compound, symmetry, case, method, remark, result
hexagonal SnAuNd, No. 186, "(0001) facet, top layer Nd, then Sn", DFT (r2SCAN), -, E_vac − EF 3.07 eV
monoclinic potassium metaphosphate (KPO3), No. 14, "S_O defect, site 4e at 0.27 0.55 0.03", r2SCAN with HSE06 band edges, further charges may be stable, ZPL position for electron capture by a center of charge +2 5.62 eV; structural relaxation energy after a defect of charge +2 captures an electron 2.92 eV; mean energy of the phonons coupled to electron capture by a center of charge +2 68 meV; lower-bound Huang-Rhys factor for capture of an electron by the defect with charge +2 42.7; classical electron capture barrier ΔEb (initial charge +2) 0.63 eV; PL peak position for radiative electron capture by the +2 charge state 2.70 eV
FePd2, I4/mmm, "(101) surface, ending in half a plane of Fe over Pd", DFT (r2SCAN), -, surface energy σ 1.87 J/m2
monoclinic gallium oxide, -, Mg_Ga-Al_Ga pair, hybrid DFT (HSE06), -, total magnetisation (charge state +1) 2 μ_B; total magnetisation (charge state 0) 1 μ_B; total magnetisation (charge state -1) 0 μ_B